DFT results

Q: What does DFT-PBEsol give for the (11-20) surface of Al2AsSb (R3m) (6.3 Å film)?
A: The E_vac − EF is 5.11 eV.

Q: What does DFT-PBE give for the marcasite-type ruthenium diantimonide (100) surface (Pnnm) (9.0 Å film)?
A: The E_vac − EF is 4.55 eV.

Task: estimate the DFT-r2SCAN result for a slab model of the (100) surface of titanium monosilicide (about 7 Å thick, with Nb for the outermost Ti).
Answer: E_vac − EF 3.82 eV

Q: What does DFT-r2SCAN give for the (010) surface of Ta3WMo2 (Amm2) (4.8 Å film)?
A: The E_vac − EF is 3.82 eV.

Q: What does PBE+D3 give for the SnCd2Se2Te (11-20) surface (P-3m1) (6.3 Å film)?
A: The E_vac − EF is 4.46 eV.

Task: estimate the DFT-PBEsol result for the PtPdSi (100) surface (I-4m2) (8.1 Å film).
Answer: E_vac − EF 5.07 eV

Q: What does DFT-PBEsol give for the LuAl3 (0001) surface (P63/mmc) (6.9 Å film)?
A: The E_vac − EF is 3.87 eV.

Task: estimate the DFT-PBEsol result for Sn substituting for Bi in a sheet of MnBi2Te4 (25% Sn) (remark: doubtful).
Answer: E_vac − EF 4.49 eV

Task: estimate the DFT-PBEsol result for an arsenic atom occupying a selenium lattice site in a sheet of iron monoselenide (25% As) (remark: doubtful).
Answer: E_vac − EF 4.47 eV

Q: What does DFT (LDA) give for the (001) surface of AuCuSn2 (Pnnm) (6.4 Å film)?
A: The E_vac − EF is 4.58 eV.

Q: What does DFT-PBE give for a slab model of the (001) surface of magnesium monoxide (about 8 Å thick, with Ni for the outermost Mg)?
A: The E_vac − EF is 4.47 eV.

Task: estimate the DFT-r2SCAN result for a (110) film of NiCuAl (about 12 Å thick).
Answer: E_vac − EF 4.85 eV

Q: What does DFT-PBEsol give for the Ta2NbC3 (001) surface (I4/mmm) (20.0 Å film)?
A: The E_vac − EF is 3.85 eV.

Task: estimate the DFT-PBE result for the (10-10) surface of LiCu2Cd (P63/mmc) (3.7 Å film).
Answer: E_vac − EF 4.31 eV

Q: What does DFT-PBEsol give for the (100) surface of CaPd2As2 (I4/mmm) (4.3 Å film)?
A: The E_vac − EF is 4.20 eV.

Q: What does RPBE+D3 give for the trigonal strontium digermanide (11-20) surface (6.2 Å film) (remark: doubtful: the cell may not be fully relaxed)?
A: The E_vac − EF is 3.36 eV.

Task: estimate the PBE+D3(BJ) result for a nanosheet of HfTaS2Se2 (Pm) (2 layers) (remark: doubtful).
Answer: E_vac − EF 5.13 eV

Q: What does DFT-PBE give for the ZrNb3C4 (11-20) surface (R-3m) (6.4 Å film)?
A: The E_vac − EF is 3.80 eV.

Task: estimate the DFT-PBE result for the Ba3Al2Si2 (010) surface (Immm) (10.2 Å film).
Answer: E_vac − EF 2.74 eV

Task: estimate the SCAN result for a slab model of the (100) surface of ordered PtGe0.5Si0.5 (about 7 Å thick ({110} on the underlying tetragonal axes)) (remark: doubtful).
Answer: E_vac − EF 5.13 eV

Task: estimate the DFT-PBE result for the TiTaSiGe (100) surface (Pmn21) (7.0 Å film).
Answer: E_vac − EF 4.30 eV

Task: estimate the DFT-PBEsol result for the BaCr2As2 (101) surface (I4/mmm) (11.8 Å film) (remark: not the ground state).
Answer: E_vac − EF 4.02 eV

Q: What does DFT-PBE give for the (10-10) surface of CoAl (P63/mmc) (4.6 Å film) (remark: doubtful: the cells may differ in a second way, such as a distortion that only some of them made, so their differences needn't come from the stated change)?
A: The E_vac − EF is 4.53 eV.

Q: What does DFT-PBEsol give for the monoclinic niobium(IV) telluride (010) surface (3.6 Å film)?
A: The E_vac − EF is 4.96 eV.